DFT results

Within LAK on r2SCAN geometries, a Zn atom (bonded to 4 O; 2.44 Å from the defect) at interstitial H (charge -1; as a hydroxyl; nearest metals Ga at 2.4 Å, Zn at 2.4 Å, Zn at 2.5 Å, Ga at 3.0 Å and Ga at 3.4 Å) in non-crystalline Ga-Zn oxide of metal composition Ga:Zn = 2:1 (remark: such values missed their lab check; a learned potential made the glass; metals trap two of the electrons; includes a lasting rearrangement of the glass) is found to have a zinc-67 quadrupolar coupling C_Q of -19.0 MHz. Within rev-vdW-DF2, Si₂H₆* dissociation to 2 SiH₃* on the Si termination of Mo₃Si(110), precovered with 17.7 F per nm² (1.35 nm² cell) (remark: not checked against measurements; the surface itself rearranges; it may split as it lands; the layer rearranges into a higher form than its reference, and a lower one may exist) is found to have a surface reaction energy ΔE, each adsorbate in its own cell of 3.04 eV. Within HSE06 hybrid DFT, an iridium dopant on a titanium site in rutile titanium dioxide (net spin 1 μB at charge 0 and 0 μB at charge -1) (remark: depends on the cell's size) is found to have a mass-weighted atomic displacement between the relaxed 0 and -1 charge states of 2.48 amu^½ Å and a maximum atomic displacement between charge states 0 and -1 of 0.12 Å. Tin diffusion via vacancies in IrAl in Pm3̄m (starting from Sn on Ir's site and a vacancy of Ir, whose lowest pair has Sn moved to Al's site) was studied in optB86b-vdW on r2SCAN geometries (remark: not checked against measurements; a lower resting form in this method isn't counted; may not be converged with the cell's size; the host rearranges differently round the pair and the lone vacancy), where its Eb(solute–vacancy), with Eb > 0 for attraction equals 0.11 eV. Within HSE06 hybrid DFT, a niobium dopant on a zirconium site complexed with hydrogen at an interstitial site in monoclinic zirconia in P2₁/c (in its lowest form at each charge) (remark: the supercell may bias an open shell's anisotropy; not checked against measurements) is found to have a lowest principal value of the defect elastic dipole, q = +1, Fermi energy at the valence-band maximum (expansion positive) of -4.8 eV, an intermediate principal component of the defect elastic dipole in charge state +1, Fermi energy at the valence-band maximum, positive for a defect that expands the host of -1.7 eV and a largest principal value of the elastic dipole tensor in charge state +1 with the Fermi level at the VBM (positive for lattice expansion) of 2.0 eV. an O vacancy with added Cl near the interface of SiO₂ on the polar faces of GaN (0.7 Å into the amorphous SiO2 from interface 1, the Ga face, (0001), of GaN against SiO2) was studied in HSE06 hybrid DFT (remark: one site in one model; a metastable level; includes a wider rearrangement of the stack; this method missed its lab check), where its ε(0/-1) − E_VBM, GaN equals 2.52 eV. Within DFT-LDA, cation–anion codoped Pca2₁ ZrO₂ (V on 6.25% of cation sites, N on 3.12% of anion sites) (stress-free, one quasi-random Zr30V2O62N2 cell, single domain, axis 1 the long one and 3 along the polarization as counted from fluorite) (remark: not checked against measurements) is found to have a C11 of 304 GPa, a C22 of 350 GPa, a C33 of 347 GPa, a C23 of 105 GPa, a C13 of 82 GPa and a C12 of 107 GPa. an O vacancy near the interface of amorphous Y2O3 on amorphous SiO2 (0.7 Å into the amorphous Y2O3 from interface 1, at a site bonded to 1 Si + 3 Y) was studied in HISS (remark: one site in one model; a nearby site is lower; a lower state of another sort isn't counted; a lower structure may be missing; the same calculation in HSE06 missed its lab check), where its (+2/+1) charge transition level above the VBM of amorphous Y₂O₃ equals 2.35 eV. A Cl atom (in Cl4Si2; bonded to Si; one of 4 alike) of reacted Si2Cl6 (split into Cl4Si2 (on O) and 2 × Cl (on Hf)) on HfO₂(1̄11) (monoclinic, hydroxylated, 2.3 terminal OH + 2.3 bridging OH + 2.3 H₂O per nm²) (coverage 0.76 per nm²) was studied in PBEsol ΔSCF on r2SCAN+rVV10 geometries (remark: its lab check passed, but had no case like this; other products may be lower), where its EB(Cl 2p3/2) (adsorbate-free surface E_vac = 0, calibrated to one experimental line) equals 204.47 eV. Within r2SCAN meta-GGA, an O atom (bonded to 2 In and 1 Ga; 4.00 Å from the defect) at an O vacancy holding one H (charge -1; as H on metal; the missing O was bonded to 4 In; nearest metals In at 1.9 Å, In at 1.9 Å, In at 2.2 Å, In at 2.7 Å and In at 3.9 Å) in amorphous In-Ga-Zn oxide (In:Ga:Zn = 4:1:1) (remark: not checked against measurements; a learned potential made the glass; it may ionize in a larger cell; metals trap two of the electrons, and in HSE06 such forms are almost never as stable as charge +1; without the cell's charged background, about 0.2 eV higher per unit of positive charge; with the core hole its sign may differ) is found to have an O 1s BE shift (initial state only) vs. mean O BE of the defect-free film of 0.05 eV and an initial-state oxygen 1s core-electron binding energy minus that of the same atom without the defect of 0.07 eV. A surface Co atom (bonded to 7 Si, and to Br of the adsorbate; 0.5 Å below the adsorbate-free surface's top heavy atom; one of 2 alike) beside intact adsorbed TiBr4 on pristine CoSi₂(111) terminated by a complete Si–Co–Si triple layer (coverage 0.91 per nm²) was studied in r2SCAN ΔSCF on r2SCAN+rVV10 geometries (remark: its lab check passed, but had no case like this; partly dissociated, with a bond stretched by over 18%; at best metastable, as a reacted form is lower), where its binding energy offset of the cobalt 2p3/2 photoemission peak from the substrate's own peak equals -0.32 eV, its initial-state term of ΔEB(Co 2p3/2) relative to the substrate line equals -0.13 eV and its Co 2p3/2 core-level shift from the substrate line (final-state part only) equals -0.19 eV. the gas-phase reaction FeCp2 + HF → FeCpF + CpH was studied in ωB97M-V//PBE0-D3(BJ) (remark: not checked against measurements; unsure, as CCSD(T) disagrees), where its ΔrG (500 K, 1 bar) equals 17 kJ mol⁻¹ and its ΔrG (700 K, 1 bar) equals -3 kJ mol⁻¹. Within r2SCAN+rVV10, a surface O atom (bonded to Si, and to Ta of the adsorbate; level with the adsorbate-free surface's top heavy atom) beside the adsorbed product of the step O-Ta(NMe2)4* + H → O-Ta(NMe2)3* + HNMe2 (earlier: Ta(NMe2)5 binds at O-H and loses NMe2 as HNMe2) on α-cristobalite SiO2(101) with 4.9 single silanols per nm² (coverage 0.61 per nm²) (remark: the product may have lower forms) is found to have a d(O–Si) of 1.60 Å and a surface–adsorbate O–Ta bond length of 1.93 Å. In on Ga's site next to Zn on Ga's site in β-Ga2O3 in C2/m (charge 0, spin 1/2, on the Ga site with 4 O at a mean 1.84 Å and the Ga site with 6 O at a mean 2.00 Å, about Cs symmetry, nucleus: O with 1 Zn at 2.02 Å and 2 Ga at 2.05 Å, with the most spin) was studied in HSE06 hybrid DFT, where its net p-electron spin within the atom's projector augmented-wave sphere equals 0.692 electrons. rock-salt MgO:Zr with 2 Zr substituting for Mg and 2 Mg vacancies, 16 formula units (lowest arrangement found, stress-free, space group C2/m, pseudocubic axes a ≤ b ≤ c) was studied in PBEsol on r2SCAN+rVV10 geometries (remark: this method missed its lab check), where its optical dielectric constant along the a axis equals 3.54, its bb component of the electronic dielectric tensor equals 3.52 and its high-frequency dielectric constant along c equals 3.52. Within r2SCAN meta-GGA, an O atom (bonded to 2 Ga and 2 Zn; to 2 Ga and 1 Zn without the defect; 2.37 Å from the defect) at interstitial H (charge -1; as a hydroxyl; nearest metals In at 2.3 Å, Ga at 2.5 Å, Ga at 2.6 Å, Ga at 2.7 Å and Zn at 3.0 Å) in amorphous phase of In-Ga-Zn-O with 2:3:1 cation stoichiometry (remark: not checked against measurements; a learned potential made the glass; metals trap two of the electrons, and in HSE06 such forms are almost never as stable as charge +1; includes a lasting rearrangement of the glass; without the cell's charged background, about 0.2 eV higher per unit of positive charge; with the core hole its sign may differ) is found to have an O 1s BE shift (initial state only) vs. mean O BE of the defect-free film of 0.05 eV and an initial-state oxygen 1s core-electron binding energy minus that of the same atom without the defect of 0.11 eV.